DD-PBE0 predicts that P substituting for S (site 5 of 5) in Cd3Zn2S5 (space group R3m) (5% P) (remark: doubtful) has a cell spin magnetic moment of 0.000 μ_B and a max. atomic spin moment m_s of 0.000 μ_B.
HSE predicts that a molybdenum dopant on a palladium site (10-fold site) in orthorhombic Pd3S (space group Cmcm) (1 out of 24) has a substitution energy E_sub of 0.95 eV.
HSE gives cubic PdSrSi(001) surface (space group P213) (13.0 Å slab) a theoretical bandgap of 0.00 eV.
HSE gives orthorhombic VTi2WO8(100) surface (space group Cmmm) (9.8 Å slab) (remark: not the ground state; doubtful: it includes the strain energy of another functional's geometry) a surface formation energy of 0.74 J/m².